Simulation summary

At the r²SCAN level, neutral antisite Mn on the As sublattice (Mn(As)) in CaMn2NAs (Cmcm, #63) (30-atom host supercell, chemical potentials taken from the elemental phases) shows an E_f of 4.06 eV. At the SG4 level, a neutral missing W atom (V(W)) (next to 4 Mo, 2 Ta and 2 W) in Ta4W3Mo4 (C2/m, #12) (44-atom host supercell, chemical potentials taken from the elemental phases) (remark: doubtful: it includes the strain energy of another functional's geometry) shows an E_f of 4.43 eV. According to MACE-MPA-0 (machine-learned potential), a neutral B interstitial defect (B(i)) in AgCu4Al3 (Pmma, #51) (32-atom host supercell, chemical potentials taken from the elemental phases) has an E_f of 2.18 eV. According to r²SCAN, a neutral missing Sc atom (V(Sc)) (13-fold site) in ordered Sc4.5Al1.5N (P-3m1, #164) (28-atom host supercell, chemical potentials taken from the elemental phases) has an E_f of 2.08 eV. At the GGA-PBEsol level, a neutral H interstitial defect (H(i)) in Mg2Tl (P31m, #157) (Mg-rich limit, 54-atom supercell) shows an E_f of 0.20 eV. At the r²SCAN level, a neutral Ti vacancy (next to 3 Hf, 1 Ti and 12 Zn) in HfTi3Zn8 (P3m1) (36-atom cell, from the pure elements) shows an E_f of 2.38 eV. At the MACE-MPA-0 (machine-learned potential) level, a neutral missing Cu atom (V(Cu)) (6-fold site) in Cu2ZnO4 (R3m, #160) (28-atom host supercell, chemical potentials taken from the elemental phases) shows an E_f of 3.89 eV. According to r2SCAN+SOC, a neutral missing Ba atom (V(Ba)) (5-fold site) in Ba2S (P4/nmm, #129) (S-rich limit, 24-atom supercell) (remark: doubtful: it includes the strain energy of another functional's geometry) has an E_f of -0.30 eV.